compound, space group, system, functional, remark, result
cadmium stannate, Pbam, "Cr substitutional on Sn, sublattice concentration 1/4", HSE06, -, computed widest gap near the Fermi level 2.053 eV; computed gap between filled and empty levels 2.053 eV; net spin moment of the cell 2 μB; largest spin moment on one atom 1.835 μB
tetragonal Na3SbS4, P-421c, "(100) surface, 10.6 Å film", PBEsol, -, surface energy 0.3 J/m2
Co₅Pd₃, I4/mmm, "Ni substitutional on Co (next to 8 Co and 4 Pd), 5% Ni doping", PBEsol, "doubtful: differences from other cells or methods may come from unequal k-meshes, smearings or other settings", net spin moment of the cell 38.98 μB
Pt₂Sn₃, P6₃/mmc, "Ru substitutional on Sn (10-fold site), 5.56% Ru doping", r2SCAN, -, density of states within about 0.4 eV of the Fermi level 0.389 states/eV per atom
Ti₅In, P-62m, "neutral In monovacancy, 36-atom simulation cell, In-rich chemical potentials", LDA, doubtful: it includes the strain energy of another functional's geometry, formation energy 3.7 eV
ordered ZnS₀.₂Te₀.₈, Cm, "Cl substitutional on Te (site 2 of 2), sublattice concentration 1/12", r²SCAN+rVV10, doubtful, substitution energy 0.8 eV
Zr8Bi, I4/mmm, -, SevenNet-l3i5 (machine-learned potential), -, bulk modulus 80 GPa
SrCa₄MgO₆, C2/m, -, SCAN, doubtful: it includes the strain energy of another functional's geometry, formation energy -3.1 eV/atom
Co₂NiAl, I-4m2, "(100) facet, film thickness 3.6 Å", mBEEF, doubtful: it includes the strain energy of another functional's geometry, surface energy 2.2 J/m2
TiCo₄Au, F-43m, "Ag substitutional on Au, sublattice concentration 1/4", PBEsol, doubtful, substitution energy 0.6 eV
SnSi₅, P3m1, "neutral Si on the Sn site (site 2 of 2), 36-atom simulation cell", PBEsol, -, density of states within about 0.4 eV of the Fermi level 0.102 states/eV per atom
KBiSeTe, R3m, "(11-20) surface, 6.6 Å film", HSE06, -, ionization energy 4.8 eV
ordered Hg₀.₆Zn₀.₄Te, Cm, "Cu substitutional on Zn, sublattice concentration 1/6", r2SCAN, -, lattice constant a 7.803 Å; lattice constant b 22.46 Å; lattice constant c 4.472 Å; mean distance from the doped site to its 4 nearest neighbours 2.574 Å; change in volume per atom -1.145 %
ZrS₂I₂, P-1, "neutral native I interstitial, 30-atom simulation cell", HSE06+D3(BJ), -, computed widest gap near the Fermi level 0.723 eV; computed gap between filled and empty levels 0.000 eV
Sc₃HfSn₂C₂, P3m1, "neutral C monovacancy (next to 3 Hf and 3 Sc), 32-atom simulation cell", r²SCAN+SOC, -, density of states within about 0.4 eV of the Fermi level 0.384 states/eV per atom
ordered MoSe₀.₅Te₁.₅, P2/m, "isolated sheet, 4-layer", LDA, -, ionization energy 5.1 eV
YScInAl, F-43m, "(110) facet, film thickness 5.0 Å", r2SCAN, -, surface energy 1.1 J/m2
Mo7Ni, Im-3m, "neutral Mo vacancy (next to 8 Mo), 32-atom cell, Mo-rich", PBEsol, -, formation energy 2.9 eV
CsRbOsO4, I-4, "(100) surface, 6.6 Å film", HSE06, -, surface energy 0.1 J/m2
TaTi₅C₄Si₂, P-3m1, "neutral Ti monovacancy (site 3 of 3), 48-atom host supercell, chemical potentials taken from the elemental phases", PET-MAD-S 1.6 (machine-learned potential), -, formation energy 7.3 eV
CuIn, I4/m, "neutral He interstitial defect, 24-atom simulation cell", r²SCAN+SOC, -, density of states within about 0.4 eV of the Fermi level 0.330 states/eV per atom
CuAl2O4, I41/amd, "Sn substituting for Cu, 1 in 4", PBEsol, -, density of states within about 0.4 eV of the Fermi level 0.399 states/eV per atom; spin polarisation near the Fermi level -46.11 %; net spin moment of the cell 1.003 μB; largest spin moment on one atom 0.297 μB
Zr₃RuO, Cmcm, "(110) facet, film thickness 6.3 Å", PBEsol+DMFT, -, computed band gap 0.0 eV
VNbO₄, C2/m, "(001) facet, film thickness 6.2 Å", r2SCAN, -, electron affinity 3.7 eV